Computed values

We ran PET-OMat-S (machine-learned potential) on a Ga_In center in Sr₃InO [Pm3̄m] (1 out of 8) and found that its substitution energy is 0.36 eV. When the (112̄0) surface plane of SrNbO₃ [R3̄c] (11.4 Å thick) is calculated with LDA, the work function is 2.76 eV. We ran PBEsol on the (0 1 0) surface plane of ScAlTa₂O₈ [Cmmm] (10.1 Å thick) and found that its theoretical band gap is 2.09 eV. When τ-boride Co₂₀Al₃B₆ is calculated with r²SCAN, the lattice constant a is 10.40 Å. When Ti₆Co₇Al₁₆ [Fm3̄m] is calculated with rMS-RPBEl (remark: doubtful: it includes the strain energy of another functional's geometry), the energy of formation is -0.50 eV/atom. When a Te_Sb center (site 1 of 2) in Zn₂Sn₂AsSb₃ [C2] (1 out of 12) is calculated with LDA (remark: doubtful: it includes the strain energy of another functional's geometry), the substitution energy is 0.08 eV. When a Zn_Pd center in PdNi₂Sn [P4/mmm] (1 out of 8) is calculated with PET-OMAD-S (machine-learned potential), the substitution energy is 0.45 eV. When Ag substituting for Pb (7-fold site) in Pb3Zr2TiO9 [Cm] (1 in 9) is calculated with r2SCAN+rVV10, the net spin moment of the cell is 1 μB and the largest spin moment on one atom is 0.328 μB. We ran PBEsol on the (101̄0) surface plane of LaCuGa [P6̄2m] (12.2 Å thick) and found that its work function is 2.79 eV. We ran HSE12s on As substituting for S (6-fold site) in RaCrS2 [P4/nmm] (1 in 16) and found that its net spin moment of the cell is 31 μB and its largest spin moment on one atom is 3.503 μB. We ran r²SCAN on Sc substituting for Ba in LiBaP [P-6m2] (1 in 8) and found that its substitution energy is 1.86 eV. We ran r²SCAN on an Y_Pd center (site 1 of 3) in palladium(II) selenide (PdSe) [P4₂/m] (1 out of 16) and found that its density of states within about 0.4 eV of the Fermi level is 0.195 states/eV per atom. We ran vdW-DF-C09 on a Zr_Ti center (site 2 of 2) in Ti₄TaV₃C₄ [R3m] (1 out of 8) (remark: doubtful: it includes the strain energy of another functional's geometry) and found that its substitution energy is 0.34 eV. When an O_F center (site 3 of 3) in CaVF₅ [C2/c] (1 out of 20) is calculated with r²SCAN, the net spin moment of the cell is 7 μB and the largest spin moment on one atom is 1.620 μB. We ran HSE06 on Sb substituting for Hg in Cu2HgSiSe4 [Pmn21] (1 in 4) (remark: doubtful: it includes the strain energy of another functional's geometry) and found that its substitution energy is 1.93 eV. When Sn₄Hg₂S₃Te₃ [Pm] is calculated with LDA (remark: doubtful: it includes the strain energy of another functional's geometry), the energy of formation is -0.28 eV/atom. When a Va_Se⁰ center (site 1 of 4) in HfSnPt₂Se₈ [C2/m] (24-atom supercell, referenced to the pure elements) is calculated with rVV10, the defect formation energy is 1.90 eV. When SnGeSi [Imma] is calculated with HSE06 (remark: doubtful), the theoretical band gap is 0.23 eV. When the (112̄0) surface plane of Co₂NiSi₃ [P3̄m1] (7.8 Å thick) is calculated with LDA, the work function is 5.07 eV. We ran r²SCAN on La₅Ta₂O₁₂ [C2/m] and found that its volume is 15.6 Å³/atom. We ran HSE06 on the (0 1 0) surface plane of RuCo₄Ni [Amm2] (6.3 Å thick) and found that its net moment is 1.74 μB/atom. When Ta substituting for Zr in Zr4NbGa3 [I4/mcm] (4.17% Ta) is calculated with PBEsol, the density of states within about 0.4 eV of the Fermi level is 0.940 states/eV per atom. When SrPbHf₂O₆ [Cm] is calculated with LDA, the theoretical band gap is 2.68 eV. When alpha-gadolinium sesquisulfide is calculated with TM, the largest spin moment on one atom is 6.754 μB.